First-principles data

compound & system & functional & remark & shortest O–Ti bond length [Å] & max. O-Ti bond distance [Å] & d(O–Hf_ads) [Å] \\
\hline
bare r-TiO₂(110) (rutile phase) & surface O atom (bonded to 3 Ti, and to Hf of the adsorbate; 1.1 Å below the adsorbate-free surface's top heavy atom) beside the adsorbed product of the step Hf(NMe2)4 → Hf(NMe2)3* + NMe2*, adsorbed at an areal density of 0.87/nm² & r²SCAN+rVV10 & the product may have lower forms & 1.95 & 2.17 & 2.29 \\